{"compound": "coloradoite (HgTe)", "system": "(110) surface plane, 7.1 Å film", "experiment": "bulk HgTe (F-43m): band gap 0.0 eV (300 K)", "method": "PBE", "calculated band gap [eV]": 0.69}
{"compound": "GaInSe2", "space_group": "Pm", "system": "2D sheet, 1 layer", "method": "LDA", "calculated band gap [eV]": 1.68}
{"compound": "MoSeTe", "space_group": "P63mc", "system": "2D sheet, 2 layers", "method": "HSEsol", "calculated band gap [eV]": 1.14}
{"compound": "As2Mo(100)", "space_group": "I4/mmm", "system": "6.7 Å film", "experiment": "bulk As2Mo (C2/m): band gap 0 eV (a metal, no gap)", "method": "PBEsol", "calculated band gap [eV]": 0.00}
{"compound": "ClHg2P3(001)", "space_group": "C2/c", "system": "11.2 Å film", "method": "PBE0@PBE", "calculated band gap [eV]": 1.12}
{"compound": "monoclinic HfO2(001)", "space_group": "P21/c", "system": "5.2 Å film", "experiment": "bulk HfO2 (monoclinic, P21/c): band gap 6.0 eV (approximate)", "method": "r2SCAN+D3(BJ)", "calculated band gap [eV]": 4.79}
{"compound": "MgHgZnTe3", "space_group": "P3m1", "system": "(11-20) surface, 4.5 Å film", "method": "HSE06@PBE", "calculated band gap [eV]": 2.79}
{"compound": "InN4Sc2Y", "space_group": "I-4m2", "method": "HSEsol", "calculated band gap [eV]": 1.69}
{"compound": "CuO2Sn", "space_group": "P4mm", "system": "2D sheet, 3 layers", "method": "PBEsol+D3(BJ)", "calculated band gap [eV]": 0.00}
{"compound": "GeHfSi3Ti2Zr", "space_group": "Pm", "method": "LDA", "calculated band gap [eV]": 0.00}
{"compound": "AgAl5(100)", "space_group": "C2/m", "system": "7.0 Å film", "method": "optB86b-vdW", "calculated band gap [eV]": 0.00}
{"compound": "HfO8Si2Sn", "space_group": "Cmmm", "method": "r2SCAN", "calculated band gap [eV]": 3.63}
{"compound": "GeHf2O6", "space_group": "C222", "method": "PBE+rVV10L", "calculated band gap [eV]": 4.22}
{"compound": "rock-salt CHf(110)", "space_group": "Fm-3m", "system": "4.9 Å film", "method": "PBEsol", "calculated band gap [eV]": 0.00}
{"compound": "W3SiGe5", "space_group": "Fmm2", "method": "BLYP", "calculated band gap [eV]": 0.00}
{"compound": "Nb(001)", "system": "6.6 Å film", "experiment": "bulk Nb (Im-3m): band gap 0 eV (a metal, no gap)", "method": "r2SCAN", "calculated band gap [eV]": 0.00}